Computed values

With HISS, we obtain for the (V_O + N) complex near the interface of La-doped HfO₂/SiO₂ on Si(001) (interface 2 (first one between SiO₂ and HfO₂), 0.2 Å into a-HfO₂) (remark: one site in one model; the same calculation in HSE06 missed its lab check) a Fermi energy relative to the Si VBM at which charge states 0 and -1 are equally stable of 0.01 eV.
With rev-vdW-DF2, we obtain for Al(CH₃)₃* → Al(CH₃)₂* + CH₃* on PF₃-precovered (3.2 nm⁻²) Al/Ni-terminated NiAl(110) (in-plane cell area 0.94 nm²) (remark: this method missed its lab check on clean surfaces' barriers) a reverse activation barrier from the separately adsorbed products of 0.52 eV, an ETS relative to the gas-phase reactant of -0.40 eV and a ΔΔE_TS (covered − clean, each vs. gas phase) of 0.38 eV.
With DFT-r2SCAN, we obtain for F-43m GaSb containing 5.5×10²⁰ cm⁻³ of P_Sb defects (3.12% of Sb sites) (periodic impurity array (q = 0), undoped r2SCAN+rVV10 latt. params., w/o SOC) (remark: not checked against measurements) a conduction valley offset ΔEL from the band edge (undoped host) of 0.194 eV, a Δ(EL − Ec) of the L conduction valley on doping of 0.041 eV, a conduction valley offset ΔEΔ from the band edge at k/kX = 0.81 in the undoped crystal of 0.557 eV and a Δ-valley shift with respect to the CB edge due to doping (valley at 0.81 of Γ→X) of 0.073 eV.
Calculations on C on O's site next to Ge on Al's site in α-Al2O3 (R-3c) (charge 0, C1 symmetry, local vibrational mode: the only one) with DFT-r2SCAN yield a fraction of the mode's kinetic energy localized on the defect's C atom of 0.85, a fraction of the mode's kinetic energy on one Al atom 1.91 Å from the defect C atom of 0.04, a fraction of the mode's kinetic energy on a Ge atom 1.83 Å from the defect's C atom of 0.04 and an angle between the c axis and the displacement of the defect C atom of 55 deg.